Computed values

[r2SCAN] LaBiFe2O6 [Pmn21]: volumetric mass density = 7.566 g/cm3, ⟨dNN⟩ = 2.089 Å, cell length a = 7.860 Å, cell length b = 5.646 Å, unit-cell edge length c = 5.495 Å, average nearest-neighbor distance at the 6-coordinate Fe site = 2.034 Å
[HSE06+D3] C₈H₂₆Al₂N₄ [P1̄, #2], +1% (001) biaxial strain: mean atomic volume = 8.4 Å³/atom
[PBEsol] NiNb [Pmma, #51], +2.4% uniaxial strain parallel to [001]: mean atomic volume = 13.9 Å³/atom
[r2SCAN] Al₃ZnPt₄Ce₂ [P4̄m2, #115]: net magnetization = 0.18 μ_B/atom
[r2SCAN] hafnium oxide [Pbcn, #60], +0.75% uniaxial strain parallel to [001] (remark: doubtful: two programs disagree under PBEsol): direction-averaged hole mass mh (harmonic mean) = 1.764 m0
[r2SCAN] Pb₂Ru₃VNb [R3m, #160]: volumetric mass density = 11.60 g/cm3, ⟨dNN⟩ = 2.683 Å, cell length a = 4.446 Å, unit-cell edge length c = 21.61 Å, mean first-shell distance at the Pb site = 2.939 Å
[MS0] YPdGeSi [Cmcm], +1% biaxial strain in the (010) plane: computed Eg = 0.00 eV
[r2SCAN] Co₃Si [P6₃/mmc, #194], +3% uniaxial strain parallel to [0001]: N(E) within ~0.2 eV of EF = 0.931 states/eV per atom, E_strained − E_unstrained = 12.55 meV per atom, uniaxial normal stress (compression negative) = 12.85 GPa
[revM11] CdHg₃S₂Se₂ [Cmm2, #35]: computed Eg = 4.65 eV
[HISS+SOC] Rb2TiWN4 [I-4], -1% biaxial strain in the (001) plane: computed minimum direct energy gap = 3.385 eV, direction-averaged hole mass mh (harmonic mean) = 0.665 m0, E_strained − E_unstrained = 1.174 meV per atom, average in-plane stress (tensile positive) = -1.041 GPa
[MACE-MPA-0 (machine-learned potential)] AlBa₂SbO₆ [Fm3̄m, #225]: shear modulus (VRH average) = 81.35 GPa, Hill Young's modulus EH = 205.3 GPa, stiffness matrix element C11 = 200.0 GPa, stiffness matrix element C12 = 115.6 GPa, stiffness matrix element C44 = 126.0 GPa, Hill-averaged Poisson ratio = 0.262
[MACE-MPA-0 (machine-learned potential)] SrS3 [P-421m] (remark: without LO-TO splitting): highest Γ-point phonon frequency = 426 cm⁻¹
[LDA] BiCu [Pmma, #51], +1% (001) biaxial strain: computed Eg = 0.00 eV [measured: unstrained BiCu (NiAs type, P63/mmc): band gap = 0 eV (a metal, no gap)]
[TM] AlAu₆Co [P4/mmm, #123] (remark: not the ground state; doubtful: it includes the strain energy of another functional's geometry): enthalpy of formation = 0.01 eV atom⁻¹
[mBEEF] VTi₂S₂Se₄ [P3m1, #156] (remark: doubtful: it includes the strain energy of another functional's geometry): enthalpy of formation = -0.94 eV atom⁻¹
[LDA] GaFeTi [I4mm, #107]: N(E) within ~0.2 eV of EF = 0.543 states/eV per atom, Fermi velocity averaged over the Fermi surface = 1.888 10⁵ m/s, spin polarisation near the Fermi level = 24.95 %, highest spin magnetic moment among all atomic sites = 1.238 μ_B
[SevenNet-0 (machine-learned potential)] Ag9Zn [P4/m] (remark: without LO-TO splitting): highest Γ-point phonon frequency = 147 cm⁻¹
[HSE06+D3] Ge2Sn3S2Se8 [P3m1], on the lattice of Zr2Sn3S2Se8: computed Eg = 0.80 eV
[HSE06] CuGaSTe [Cc]: computed minimum direct energy gap = 1.645 eV, direction-averaged hole mass mh (harmonic mean) = 0.318 m0, shear modulus (VRH average) = 31.49 GPa, Hill Young's modulus EH = 80.94 GPa, Hill-averaged Poisson ratio = 0.285, longitudinal acoustic velocity (polycrystalline average) = 4.447 km s⁻¹
[r2SCAN] MgCd2Zn3Te6 [Cm], -1.5% biaxial strain in the (010) plane: cell length a = 14.68 Å, cell length b = 4.519 Å, unit-cell edge length c = 12.44 Å, volumetric mass density = 5.399 g/cm3, ⟨dNN⟩ = 2.673 Å, shortest center-to-vertex distance in the Mg coordination polyhedron = 2.727 Å
[PBEsol+D3(BJ)] arsenic telluride [C2/m, #12] (remark: doubtful: a label or description may not fit the structure that was computed): enthalpy of formation = -0.01 eV atom⁻¹ [measured: As2Te3 (monoclinic, C2/m): formation enthalpy = -37.7 kJ/mol (298.15 K)]
[r2SCAN] GaIn₃Te₃Se [Cm, #8], -1.5% uniaxial strain parallel to [010]: cell length a = 14.35 Å, cell length b = 4.241 Å, unit-cell edge length c = 7.451 Å, volumetric mass density = 6.531 g/cm3, ⟨dNN⟩ = 2.957 Å, shortest center-to-vertex distance in the Se coordination polyhedron = 2.882 Å
[PET-OMat-S (machine-learned potential)] TaCoAl5 [P4/mmm]: frequency of the lowest Γ-point optical mode (negative values denote imaginary frequencies) = 137.3 cm⁻¹
[PBEsol] Ca₃SbBrCl₂ [P4/mmm, #123]: Debye temperature derived from elastic moduli = 282.3 K